Computed values

Within r2SCAN-D4//ωB97X-D3(BJ), the gas-phase electron-impact dissociative ionization Ru(CO)<sub>3</sub>(PH<sub>3</sub>) + e⁻ → PH<sub>3</sub>⁺ + Ru(CO)<sub>3</sub> + 2e⁻ (remark: not checked against measurements) is found to have a 0 K thermochemical threshold energy of 11.28 eV.
Within r2SCAN-D4//ωB97X-D3(BJ), the gas-phase dissociative ionization e⁻ + Si(nBu)F2 → Si(nBu)F⁺ + F + 2 e⁻ (remark: not checked against measurements) is found to have a 0 K thermochemical threshold energy of 13.09 eV.